First-principles data

a single Cu adatom on the Ta_0.75Ga_0.25 top layer of Ta(110) was studied in transition-state theory on RPBE with r2SCAN+rVV10's prefactor (remark: not checked against measurements; the added element's arrangement is assumed; the prefactor is assumed, and may be tenfold off), where its rate per path of exchange with a surface atom (25 °C) equals 1.2 s⁻¹, its rate per path of exchange with a surface atom (100 °C) equals 390 s⁻¹, its rate per path of exchange with a surface atom (250 °C) equals 280000 s⁻¹ and its rate per path of exchange with a surface atom (400 °C) equals 1.1e+07 s⁻¹.